Simulation summary

| formula | case | method | remark | result |
|---|---|---|---|---|
| P21/c ZrO2 with 12.5% of the cations replaced by Y, charge-balanced by O vacancies at 3.12% site concentration | epitaxially strained to the (001) plane of the polar phase at 0% biaxial strain, in its own lowest-energy orientation, single Zr28Y4O62 SQS | r2SCAN+rVV10 | - | average volume per cation 35.48 Å^3; σ_in-plane, mean (+ tensile, − compressive) -0.8 GPa |
| P42/nmc tetragonal ZrO2, Ga on 12.5% of cation sites, compensating O vacancies on 3.12% of O sites | epitaxially strained to the (111) plane of the polar phase at 0% biaxial strain, in its own lowest-energy orientation, single Zr28Ga4O62 SQS | r2SCAN+rVV10 | the tetragonal cell is distorted, and is tetragonal only on average | average volume per cation 33.52 Å^3; σ_in-plane, mean (+ tensile, − compressive) 1.8 GPa |
| planar-constrained hexagonal h-ZnO with 16.7% of the cations replaced by Li and 16.7% by Al | unstressed, disorder represented by a single Zn32Li8Al8O48 quasirandom cell | r2SCAN+rVV10 | - | average volume per cation 21.32 Å^3; unit-cell c/a ratio 1.260 |
| wurtzite Al0.67Sc0.33N with Zn on 2.08% of the cation sites and Hf on 2.08% of the cation sites | stress-free, one quasi-random Al30Sc16HfZnN48 cell, lowest unconstrained path found for polarization reversal in 48 formula units | r2SCAN+rVV10 | - | V_TS per cation 22.06 Å^3; c/a ratio at the transition state 1.255; calculated bandgap (at the transition state) 2.01 eV |
| HfO2 in the tetragonal P42/nmc phase with 3.12% anion-site N substitution and compensating vacancies on 1.56% of the O sites | in-plane lattice fixed to that of the (001)-oriented polar phase under 0% biaxial strain, own lowest-energy orientation, Hf32O61N2 supercell | r2SCAN+rVV10 | the tetragonal cell is distorted, and is tetragonal only on average | average volume per cation 33.25 Å^3; σ_in-plane, mean (+ tensile, − compressive) 0.4 GPa |
| Zn-Ti co-doped wurtzite GaN with 16.7% Zn and 16.7% Ti on the cation sites | Ga32Zn8Ti8N48 SQS (one configuration), (0001) film strained biaxially by +2%, homogeneous +P to -P or reverse switching through the layered hexagonal structure | r2SCAN+rVV10 | - | V_TS per cation 22.05 Å^3; c/a ratio at the transition state 1.452; calculated bandgap (at the transition state) 1.20 eV |
| polar orthorhombic (Pca21) ZrO2 with Sn on 6.25% of the cation sites | (001) layer under equibiaxial strain of +2%, one Zr30Sn2O64 special quasi-random cell, domain-wall-free polarization reversal through the tetragonal phase | r2SCAN+rVV10 | the band's highest image may be no saddle; the tetragonal structure is no minimum here, so the path may pass by others | V_TS per cation 34.99 Å^3; calculated bandgap (at the transition state) 4.47 eV |
| Zn-Ge co-doped wurtzite GaN with 4.17% Zn and 4.17% Ge on the cation sites | 0 GPa, one Ga44Zn2Ge2N48 quasirandom supercell, spatially uniform +P to −P switching through P6_3/mmc | r2SCAN+rVV10 | - | V_TS per cation 22.21 Å^3; c/a ratio at the transition state 1.427; calculated bandgap (at the transition state) 1.79 eV |
| zinc blende AlN with Zn on 12.5% of the cation sites and W on 4.17% of the cation sites | stress-free, one quasi-random Al40Zn6W2N48 cell | r2SCAN+rVV10 | - | average volume per cation 21.47 Å^3 |
| polar o-Hf0.5Zr0.5O2 with 3.12% of the cations replaced by Sr and 1.56% of the O sites left vacant as compensation | (111) film, -2% biaxial strain, Zr16Hf15SrO63 SQS cell, homogeneous polarization switching with polar and spacer layers interchanged | r2SCAN+rVV10 | - | V_TS per cation 33.56 Å^3; calculated bandgap (at the transition state) 4.20 eV |
| w-GaN:In with In at 8.33% of cation sites | Ga44In4N48 SQS (one configuration), (0001) film strained biaxially by -3%, homogeneous +P to -P or reverse switching through the layered hexagonal structure | r2SCAN+rVV10 | - | V_TS per cation 24.61 Å^3; c/a ratio at the transition state 1.888; calculated bandgap (at the transition state) 1.72 eV |
| polar orthorhombic (Pca21) HfO2 with Sn on 6.25% of the cation sites | (001) film, 0% biaxial strain, Hf30Sn2O64 SQS cell, homogeneous polarization switching with polar and spacer layers interchanged | r2SCAN+rVV10 | - | V_TS per cation 33.19 Å^3; calculated bandgap (at the transition state) 4.71 eV |
| zinc blende GaN with Mg on 6.25% of the cation sites and W on 2.08% of the cation sites | stress-free, one quasi-random Ga44Mg3WN48 cell | r2SCAN+rVV10 | - | average volume per cation 22.92 Å^3 |
| Be-Hf co-doped wurtzite GaN with 12.5% Be and 12.5% Hf on the cation sites | zero stress, single Ga36Be6Hf6N48 SQS, lowest-energy unconstrained switching path found, 48 f.u. reversed | r2SCAN+rVV10 | - | V_TS per cation 23.06 Å^3; c/a ratio at the transition state 1.613; calculated bandgap (at the transition state) 2.25 eV |
| antipolar orthorhombic (Pbca) Hf0.5Zr0.5O2 with Ca on 6.25% of the cation sites and compensating vacancies on 3.12% of the O sites | clamped to the polar phase's (111) plane at 0% biaxial strain, in its own lowest orientation, one quasi-random Hf15Zr15Ca2O62 cell | r2SCAN+rVV10 | - | average volume per cation 33.72 Å^3; σ_in-plane, mean (+ tensile, − compressive) 0.9 GPa |
| polar o-Hf0.5Zr0.5O2 with 6.25% of the cations replaced by Lu and 1.56% of the O sites left vacant as compensation | (111) film, -2% biaxial strain, Hf15Zr15Lu2O63 SQS cell, homogeneous polarization switching with polar and spacer layers interchanged | r2SCAN+rVV10 | - | V_TS per cation 33.23 Å^3; calculated bandgap (at the transition state) 4.10 eV |
| HfO2 (Pbcn, SG 60) with beryllium at 3.12% of cation sites, charge neutrality being kept by oxygen vacancies at 1.56% of oxygen sites | epitaxially strained to the (001) plane of the polar phase at 0% biaxial strain, in its own lowest-energy orientation, single Hf31BeO63 SQS | r2SCAN+rVV10 | - | average volume per cation 36.71 Å^3; σ_in-plane, mean (+ tensile, − compressive) 5.0 GPa |
| planar-constrained hexagonal h-ZnO with 16.7% of the cations replaced by Li and 16.7% by Ga | unstressed, disorder represented by a single Zn32Li8Ga8O48 quasirandom cell | r2SCAN+rVV10 | - | average volume per cation 21.82 Å^3; unit-cell c/a ratio 1.279 |
| Hf0.5Zr0.5O2 (polar orthorhombic, No. 29) doped with Gd on 12.5% of cation sites and F on 6.25% of anion sites | unstressed, disorder represented by a single Hf14Zr14Gd4O60F4 quasirandom cell | r2SCAN+rVV10 | - | average volume per cation 34.53 Å^3; average anion off-centring along the polar direction, relative to the fluorite sites 0.278 Å |
| Zn/Mo co-doped tetragonal ZrO2 (P42/nmc) with 6.25% Zn and 6.25% Mo on the cation sites | unstressed, disorder represented by a single Zr28Zn2Mo2O64 quasirandom cell | r2SCAN+rVV10 | the tetragonal cell is distorted, and is tetragonal only on average | average volume per cation 33.72 Å^3 |
| magnesium and tungsten co-doped AlN, rocksalt phase, at 12.5% and 4.17% of the cation sites, respectively | unstressed, disorder represented by a single Al40Mg6W2N48 quasirandom cell | r2SCAN+rVV10 | - | average volume per cation 17.08 Å^3 |
| Mg-Mo co-doped wurtzite AlN with 37.5% Mg and 12.5% Mo on the cation sites | 0 GPa, one Al24Mg18Mo6N48 quasirandom supercell, spatially uniform +P to −P switching through P6_3/mmc | r2SCAN+rVV10 | an electronic state is unsure | V_TS per cation 22.35 Å^3; c/a ratio at the transition state 1.399 |
| polar orthorhombic (Pca21) HfO2 with Gd on 12.5% of the cation sites and compensating vacancies on 3.12% of the O sites | (001) film at -2% biaxial strain, one quasi-random Hf28Gd4O62 cell, lowest unconstrained path found for polarization reversal in 32 formula units | r2SCAN+rVV10 | the saddle is unconfirmed; 4f levels left out | V_TS per cation 33.07 Å^3; calculated bandgap (at the transition state) 4.45 eV |
| Sn-substituted Zn0.67Mg0.33O in the rocksalt structure (cation-site occupancy: 4.17% Sn, 4.17% compensating vacancies) | unstressed, disorder represented by a single Zn28Mg16Sn2O48 quasirandom cell | r2SCAN+rVV10 | - | average volume per cation 19.18 Å^3 |